[transition-state theory on RPBE] a single Pt adatom at a B step (with a triangular microfacet) of Co(0001) (remark: the same calculation in r2SCAN+rVV10 missed its lab check on barriers; the adatom is metastable, as it's lower once it enters or rearranges the surface; only a scale, as the barrier is under 3 kT): k_terrace per path for hopping (T = 250 °C) = 1.1e+11 s⁻¹, k_terrace per path for hopping (T = 400 °C) = 2.1e+11 s⁻¹